- cubic boron nitride, Mg interstitial (Mg$_{\mathrm{i}}$): DD-RSH-CAM distance between Mg and its nearest neighbor B in the +2 charge state 1.80 angstrom, distance between Mg and its nearest neighbor N in the +1 charge state 1.77 angstrom, distance between Mg and its nearest neighbor N in the 0 charge state 1.75 angstrom